First-principles data

| Compound | Space group | System | Theory | Remark | Result |
|---|---|---|---|---|---|
| HZO | Pc, No. 7 | Sc–Ta defect pair (Sc_Hf–Ta_Hf), polar orthorhombic, layer-by-layer Hf/Zr ordering on (001), defect charge +1, total spin 1/2, defect point group ≈ C1 | DD-PBE0 on HSE06 geometries | - | total spin population on the Hf atoms -0.01 electrons; total spin population on the O atoms 1.04 electrons; total spin population on the Sc atoms -0.01 electrons; total spin population on the Ta atoms 0.00 electrons; total spin population on the Zr atoms -0.02 electrons |
| amorphous Ga2O3 | - | Ga atom (bonded to 5 O; 3.89 Å from the defect) at interstitial H (charge -1; as H on metal; nearest metals Ga at 1.6 Å, Ga at 2.0 Å, Ga at 3.1 Å, Ga at 3.6 Å and Ga at 3.6 Å) | r²SCAN | not checked against measurements; a learned potential made the glass; usually not the lowest form at this charge; without the cell's charged background, about 0.2 eV higher per unit of positive charge; with the core hole its sign may differ | Ga 1s XPS binding energy shift (initial-state approximation) referenced to the mean of all Ga sites in the defect-free film 0.15 eV; initial-state Ga 1s core-level binding energy shift relative to the same atom in the defect-free structure 0.04 eV |
| monoclinic HfO2 | P21/c | Ca on Hf's site next to Ta on Hf's site, charge -2, spin 1/2, about C1 symmetry, nucleus: Hf with 7 O at 2.04 to 2.24 Å, 3.58 Å from the atom with the most spin | r2SCAN on HSE06 geometries | hardly checked against measurements for such a metal; the isotropic part lacks core polarization | A_iso(¹⁷⁷Hf) 4.57 MHz; ¹⁷⁷Hf anisotropic hyperfine parameter b (A∥ = a + 2b) -0.22 MHz |
| a-In-Zn-O (cation ratio In:Zn = 5:1) | - | In atom (neighbours O at 2.03, 2.04, 2.04 and 2.08 Å; H at 2.20 Å; nearest metal Zn at 3.08 Å; 2.2 Å from the defect) at interstitial H (charge 0; as H on metal; nearest metals Zn at 1.8 Å, In at 2.2 Å, In at 2.8 Å, In at 3.0 Å and Zn at 3.1 Å) | LAK on r2SCAN geometries | a learned potential made the glass; the structure isn't a minimum in HSE06; this form is never the stable one in HSE06 | N_s↑ − N_s↓ in the atom's PAW sphere -0.008 electrons; p-orbital spin population in the atom's PAW sphere -0.010 electrons; spin-up minus spin-down d occupation in the atom's PAW sphere 0.006 electrons |
| a-InGaZnO (In:Ga:Zn = 1:3:2) | - | metal atom (of those within 4 Å) whose 1s level changes most at an O vacancy (charge +2) | HSE06 on r2SCAN geometries | such values missed their lab check, which had only other elements; a learned potential made the glass; some sites include a lasting rearrangement of the glass | absolute value of C_Q(¹¹⁵In), averaged over 6 In-occupied sites 221 MHz; ¹¹⁵In quadrupole coupling e²qQ/h (C_Q), smallest magnitude among 6 sites occupied by In 127 MHz; max abs(C_Q) for ¹¹⁵In over 6 sites where that atom is In 398 MHz; 1σ scatter of absolute ¹¹⁵In C_Q values over 6 sites occupied by In 110 MHz |
| CH₃OH* → CH₃* + OH* step on acac-precovered Ir(211) (1.6 acac nm⁻²) | - | 1.82 nm² cell, acac: acetylacetonate | RPBE//rev-vdW-DF2 | the layer has a lower arrangement that the search missed; the barrier may be too high, as the path starts above the reactants' lowest state; the search may have missed a lower arrangement of the layer; the clean surface's cell may differ in width | ΔE_TS relative to the clean surface (gas-phase reference for both) 0.04 eV |
| a-Ga-Zn-O (cation ratio Ga:Zn = 1:2) | - | Zn atom (bonded to 3 O; to 4 O without the defect; 2.47 Å from the defect) at an O vacancy (charge +2; the missing O was bonded to 4 Zn; nearest metals Zn at 2.4 Å, Zn at 2.5 Å, Zn at 2.7 Å, Zn at 2.8 Å and Zn at 3.2 Å) | HSE06 on r2SCAN geometries | such values missed their lab check; a learned potential made the glass | C_Q (e²qQ/h) of ⁶⁷Zn 49.8 MHz |
| Si(001)/SiO₂/HfO₂ stack | - | Si atom (bonded to 4 Si at 2.36 to 2.38 Å; 5.6 Å from the defect's centre; 1.7 Å into the Si from the Si/SiO2 interface at the channel's upper face) at interstitial H (charge 0; spin moment 1 μB; 1.4 Å into the amorphous SiO2 from the Si/SiO2 interface at the channel's upper face) in a stack | PBEsol ΔSCF on HSE06 geometries | atoms' shifts narrowly missed their lab check; one small model of the interface; the mean of any spin-split line; the frozen core made Si's shifts 12% too large in test molecules | Si 2p CLS vs. the same atom with the defect absent -0.01 eV |
| GaAs(100)-(2×2), ending in As-S pairs | - | recoil ejection of Ga from the surface, single MD trajectory, 9.38 eV outward normal recoil of Ga (3 Ga-As, 1 Ga-S surface bonds, depth 1.50 Å below the top atom), cell area 1.28 nm², 0 K | r2SCAN molecular dynamics | - | out-of-plane kinetic energy of the gallium atom at 10.19 fs 8.43 eV; out-of-plane kinetic energy of the gallium atom at 21.97 fs 6.45 eV; out-of-plane kinetic energy of the gallium atom at 35.38 fs 5.00 eV; out-of-plane kinetic energy of the gallium atom at 47.48 fs 4.48 eV; out-of-plane kinetic energy of the gallium atom at 62.59 fs 4.18 eV; out-of-plane kinetic energy of the gallium atom at 78.1 fs 3.88 eV |
| 4H-silicon carbide | - | substitutional Cl impurity at the C site complexed with a substitutional vanadium impurity at the Si site, ground-state configuration in each charge state | DD-r2SCAN | not checked against measurements | V_rel (q = +2, E_F = VBM) 13.7 Å³; relaxation volume in charge state +2 with the Fermi level at the conduction band minimum 14.6 Å³; change in formation energy per unit tensile biaxial strain in the (001) plane for charge state +2 with the Fermi level at the valence band maximum -550 meV/%; slope of defect formation energy vs. tensile strain, uniaxial stress along [100], charge +2, Fermi level at the valence band edge -219 meV/% |
| monoclinic zirconium dioxide | - | Mg–Si defect pair (Mg_Zr–Si_Zr), charge -1, spin 1/2, about C1 symmetry, nucleus: O with 3 Zr at 2.06 to 2.18 Å, 2.51 Å from the atom with the most spin | HSE | this charge is never the stable one | ¹⁷O HFC principal value A_ii (lowest in magnitude) -2.65 MHz; oxygen-17 hyperfine interaction tensor eigenvalue with the middle absolute value -3.08 MHz; ¹⁷O HFC principal value A_ii (greatest in magnitude) -45.5 MHz; core correction A_1c to the ¹⁷O Fermi-contact hyperfine coupling 11.9 MHz |
| amorphous In-Ga-Zn oxide (In:Ga:Zn = 3:1:1) | - | O atom (neighbours In at 2.09 Å (which has 4 O), In at 2.10 Å (5 O), Ga at 2.10 Å (5 O), In at 2.15 Å (6 O); 2.67 Å from the defect) at an O vacancy with one H 2.2 Å away (charge -1; as H on metal; the missing O was bonded to 4 In; the metals nearest to the vacant site are In at 1.8 Å, In at 2.0 Å, In at 2.4 Å, In at 2.6 Å and In at 3.7 Å) | r²SCAN | such values missed their lab check; a learned potential made the glass; it may ionize in a larger cell; metals trap two of the electrons, and in HSE06 such forms are almost never as stable as charge +1 | ¹⁷O quadrupolar coupling constant C_Q -1.61 MHz; asymmetry parameter η of the electric field gradient tensor 0.58 |
| interstitial oxygen near the 4H-SiC(11̄00)/SiO₂ interface | - | 0.0 Å into the 4H-SiC from interface 2, bonded to 2 Si at charge +1, bonded to 2 Si at charge -2 | HSE | one site in one model; the defect moves or rebonds away from this site; this method missed its lab check | ε(0/-2) − E_VBM, 4H-SiC 2.68 eV; 0/-2 defect level measured down from the conduction-band bottom of 4H-SiC 0.46 eV; 0/-2 CTL referenced to the VBM of amorphous SiO₂ 5.13 eV; CTL (0/-2) depth below the a-SiO₂ CBM 2.34 eV |
| clean Ru(0001) surface | - | band of the C-H stretch of CH bonded to two C and Ru (4 modes per cell) at the reacting site after the step C5H5* → C5H4* + H* (earlier: Cp is adsorbed alone), 1.0 nm² supercell | rev-vdW-DF2 | such values missed their lab check in r2SCAN+rVV10; the product may have lower forms | harmonic band position averaged over modes with intensities as weights 3074 cm^-1 |
| rhombohedral aluminium fluoride | - | substitutional Mo impurity at the Al site | DD-RSH-CAM | - | lowest stable defect charge state -3 e |
| a-InGaZnO (In:Ga:Zn = 1:4:1) | - | O atom (bonded to 1 In, 2 Ga and 1 Zn; 3.36 Å from the defect) at interstitial H (charge -1; as H on metal; nearest metals Ga at 1.8 Å, In at 1.9 Å, Ga at 2.8 Å, Ga at 3.0 Å and Zn at 3.2 Å) | r²SCAN | such values missed their lab check; a learned potential made the glass; usually not the lowest form at this charge | ¹⁷O quadrupolar coupling constant C_Q -3.47 MHz; asymmetry parameter η of the electric field gradient tensor 0.85 |
| iridium monosilicide | Pnma, No. 62 | vacancy-mediated Nb diffusion, Ir sublattice, paired with V_Ir, lattice parameters b < a < c | r²SCAN | not checked against measurements; an upper bound; activation energies built on it missed their lab check | migration barrier E_m (∥ [010]) 3.10 eV; upper bound on E_m for in-plane migration in (001) 3.38 eV; upper bound on the 3D migration barrier 3.57 eV; maximum saddle-point energy of the dopant-moving jumps, with the lowest dopant–vacancy pair as zero 2.66 eV |
| SiH₃Cl* → SiH₃* + Cl* step on Co/Si-terminated CoSi(100) carrying 1.3 preadsorbed N,N'-diisopropylacetamidinate (iPr-amd) ligands per nm² | - | 1.56 nm² cell, iPr-amd: N,N'-diisopropylacetamidinate | r2SCAN+rVV10//rev-vdW-DF2 | the same calculation in rev-vdW-DF2 missed its lab check on clean surfaces' barriers; it may split as it lands; the barrier may be too high, as the path starts above the reactants' lowest state; the slab's lower magnetic state isn't used | forward barrier E_a,fwd, referenced to the adsorbed reactant 0.59 eV |
| a-InGaZnO (In:Ga:Zn = 4:1:1) | - | Ga atom (bonded to 4 O; 3.92 Å from the defect) at an O vacancy holding one H (charge +1; as H on metal; the missing O was bonded to 3 In and 1 Zn; nearest metals In at 2.2 Å, In at 2.3 Å, Zn at 2.5 Å, In at 2.6 Å and Ga at 3.3 Å) | r²SCAN | such values missed their lab check; a learned potential made the glass | ⁷¹Ga quadrupolar coupling constant C_Q 21.5 MHz; asymmetry parameter η of the electric field gradient tensor 0.79 |
| intermetallic Cu₃Pd | Pm3̄m, No. 221 | decohesion between adjacent (111) planes, L1₂ structure, cleaved between planes 2.12 Å apart, both faces terminated by mixed Cu–Pd layers | PBEsol on rescaled r2SCAN geometries | not checked against measurements | ideal work of separation to form two surfaces relaxed with (1×1) periodicity 3.23 J m⁻²; unrelaxed work of separation (both surfaces combined) 3.26 J m⁻²; critical stress σ_c for rigid cleavage, estimated at the r²SCAN peak-stress opening 24.0 GPa |
| atomic hydrogen adsorbed on the Mo(110) surface with 2.3 preadsorbed acetylacetonate ligands per nm² | - | 1.75 nm² cell, acac: acetylacetonate | RPBE//rev-vdW-DF2 | the same calculation in rev-vdW-DF2 missed its lab check on clean surfaces; the layer has a lower arrangement that the search missed; the clean surface's cell may differ in width | weakening of adsorption relative to the clean surface (positive if weaker) 0.17 eV |
| substrate-free film with 6 layers of cations cut parallel to (001) from a theta-phase Al₂O₃ crystal (C2/m) | - | Miller indices referred to a 11.8 × 2.9 × 5.6 Å cell, 2×1 surface cell, 1 NH₃ adsorbed per 34 Å² cell on each surface | one-shot HSE06 on r2SCAN+rVV10 orbitals and geometries | not checked against measurements; sensitive to the arrangement of H | ionisation energy change ΔIE from the bare film (bulk band-edge reference, two-face average) -3.10 eV |
| the aqueous cleavage of the Si-Si bond of SiH3-SiH3 (a cluster model of silicon) by NH3 | - | 3 further explicit waters, etchant at 1 mol/L, an alternative to the lowest path found, direct path with no adduct | ωB97M-V/C-PCM//B3LYP-D4 | this method missed its lab check; rough, as a constrained structure stands in for a saddle | maximum Gibbs energy rise from the reactants or any minimum to a later transition state at 25 °C 147.0 kJ mol⁻¹ |
| hexagonal lanthana | P3̄m1, No. 164 | substitutional Sb impurity at the La site, charge +1, spin 1/2, about C3v symmetry, nucleus: O with 1 Sb at 1.99 Å and 3 La at 2.44 to 2.45 Å, 1.99 Å from the atom with the most spin | r2SCAN on HSE06 geometries | this charge is never the stable one; in a test radical the isotropic part was over 25% off the all-electron value | isotropic ¹⁷O HFCC 4.99 MHz; ¹⁷O anisotropic HFCC A_aniso (A∥ = A_iso + 2A_aniso) 0.14 MHz |